At the B3LYP-D4/C-PCM with no outer waters level, aqueous [Zr(C6H5O3)(OH)(H2O)4]²⁺ (pentagonal bipyramidal, singlet, ligand bound by 1 carbonyl O and 1 phenolic O; ligand, in any protonation state: maltolate) shows a Zr–phenolic O bond length of 2.101 Å, a bond length between zirconium and the ligand's carbonyl O of 2.185 Å, a Zr–OOH distance of 1.925 Å, a distance from Zr to the nearest coordinated water oxygen of 2.254 Å and a d_max(Zr–OH2) of 2.314 Å.